First-principles data

Calculations on KY$_2$CuS$_4$ (Cmcm, No. 63) with r²SCAN, of the electrons alone, at long wavelengths yield a birefringence of 0.227 and a refractive index of 2.415.
With r2SCAN, we obtain for Ra$_2$AuTl (Pmma, No. 51) a density of 8.85 g/cm³, a cohesive energy of 2.65 eV/atom and a states at Fermi level of 0.607 per eV per atom.
Calculations on BaZnOTe (R3m, No. 160) with r²SCAN, static, by perturbation theory yield a powder-averaged static d of 12.30 pm/V and a largest static d for like polarisations of 17.22 pm/V.
Calculations on ordered Mg$_{0.75}$Zn$_{0.25}$Te (I$\bar{4}$2m, No. 121) with r2SCAN yield a magnetic moment of 0.00 μB/atom.
Calculations on Y$_2$ScTc (Pnma, No. 62) with PBEsol yield a mean linear thermal expansion at 300 K in the full quasi-harmonic approximation by PBEsol of 9.0 10⁻⁶/K and a share of the other modes' expansion at 300 K that stiffening modes cancel, by PBEsol of 0.0 %.
Calculations on vacancy-ordered double perovskite Rb$_2$PtBr$_6$ with r2SCAN yield a magnetic moment of 0.00 μB/atom.
With a calculation of effective masses (r²SCAN on HSE06's structure, without spin-orbit coupling), we obtain for LiAlAs2O7 (C2) a mean hole mass of 3.32 mₑ, a density-of-states mass of the electrons of 0.47 mₑ, an electron mass in the lightest direction of 0.42 mₑ, an electron mass in the heaviest direction of 0.54 mₑ, an electrons' distance to the next band at their edge of 3.08 eV and a density-of-states mass of the holes of 5.34 mₑ.
With r2SCAN, we obtain for MgGaF$_3$ (R3m, No. 160) a magnetic moment of 0.00 μB/atom.
Calculations on Ba2CoTeO6 (Fm-3m) with r²SCAN+U yield a density of 6.82 g/cm³ and an energy above competing phases of -61 meV/atom.
Calculations on Cs$_3$Cu$_4$Se$_4$ (Pm, No. 6) with r²SCAN+rVV10 yield a volume of 28.5 Å³/atom.
Calculations on CsBr$_3$ (Pnma, No. 62) with r2SCAN yield a reflectance at 58.4 nm by TDDFT of 7.1 %, a reflectance at 30.4 nm by TDDFT of 0.32 %, a depth of absorption at 58.4 nm by TDDFT of 12.9 nm, a depth of absorption at 30.4 nm by TDDFT of 117.2 nm and a depth of absorption at 30.4 nm over that at 58.4 nm of 9.1.
With r2SCAN, we obtain for KNO$_2$ (P2$_1$/c, No. 14) a highest vibration at Γ, without the longitudinal shift of 1358 cm⁻¹, a strongest Raman line between 120 and 400 cm⁻¹ of 139 cm⁻¹, a scattering efficiency of the strongest Raman line between 120 and 400 cm⁻¹ of 66.8 10⁻⁹ per cm and steradian, a scattering efficiency of all the Raman lines between 120 and 400 cm⁻¹, longitudinal ones aside of 238.1 10⁻⁹ per cm and steradian and a share of the strongest Raman line between 120 and 400 cm⁻¹ in the spectrum's area of 17 %.
With r2SCAN, we obtain for Na$_2$AuP (Cmcm, No. 63) a volume of 21.6 Å³/atom.
Calculations on TiCrRh$_2$ (Fm$\bar{3}$m, No. 225) with PBE yield a density of 8.72 g/cm³, an energy above competing phases of 170 meV/atom, a cohesive energy of 5.59 eV/atom and a states at Fermi level of 0.82 per eV per atom.
Calculations on MgCd$_2$TeO$_6$ (R3, No. 146) with r2SCAN yield a density of 6.74 g/cm³, an energy above competing phases of 14 meV/atom and a cohesive energy of 3.96 eV/atom.
With r²SCAN+rVV10, we obtain for LuScTeO6 (P312) a density of 6.59 g/cm³, an energy above competing phases of 48 meV/atom and a cohesive energy of 5.90 eV/atom.